Computed values

Calculations on a two-dimensional crystal of tungsten molybdenum oxide (WMoO6) in Amm2, #38 (1 ML) with DFT (r2SCAN) (remark: doubtful) yield a CBM depth below vacuum of 8.05 eV.
Calculations on Si2CN4(100) in Aea2, #41 (13.8 Å thick film) with DFT (r2SCAN) yield a CBM depth below vacuum of 2.61 eV.
With DFT-PBE, we obtain for the (11-20) surface of Sn5S2Se3 in R-3m (6.3 Å film) a CBM depth below vacuum of 4.09 eV.
With DFT (LDA), we obtain for the (11-20) surface of In2AlP2As in P3m1 (8.3 Å film) a CBM depth below vacuum of 4.02 eV.
With SCAN, we obtain for Cd5S3Se2(11-20) in R3m, #160 (8.4 Å thick film) a CBM depth below vacuum of 4.21 eV.
Calculations on the (110) surface of elpasolite Cs2KScCl6 in Fm-3m (7.8 Å film) with DFT-PBE yield a CBM depth below vacuum of 2.38 eV.
With DFT-PBEsol, we obtain for ZrSiC2(11-20) in P63mc, #186 (6.7 Å thick film) a CBM depth below vacuum of 2.81 eV.
With PBE+D3, we obtain for the (10-10) surface of InAlO3 in P63/mmc (5.6 Å film) a CBM depth below vacuum of 4.44 eV.
Calculations on a two-dimensional crystal of tungsten molybdenum telluride (WMoTe4) in Pmmn, #59 (2L) with rVV10 yield a CBM depth below vacuum of 3.93 eV.
Calculations on the (11-20) surface of CdGePAs in R3m (8.1 Å film) with DFT (r2SCAN) yield a CBM depth below vacuum of 4.65 eV.
With HSE06@PBE, we obtain for a sheet of CdTeMoO6 in P-421m (1 layer) a CBM depth below vacuum of 4.32 eV.
With hybrid DFT (HSE06), we obtain for a two-dimensional crystal of hafnium zirconium sulfide (HfZrS4) a CBM depth below vacuum of 5.00 eV.
With DFT (LDA), we obtain for a (110) thin film of indium phosphide (InP) (about 8 Å thick, with arsenic in place of the outermost phosphorus) a CBM depth below vacuum of 4.07 eV.
With r2SCAN+rVV10, we obtain for a sheet of HfTiS2Se2 in Pm (2 layers) a CBM depth below vacuum of 5.56 eV.
Calculations on a two-dimensional crystal of Pd3P2S8 in P-3m1, #164 (2L) with PBE+D3(BJ) yield a CBM depth below vacuum of 4.68 eV.
Calculations on a two-dimensional crystal of GeSb2Se4 in R3m, #160 (1 ML) with RPBE (remark: doubtful) yield a CBM depth below vacuum of 5.56 eV.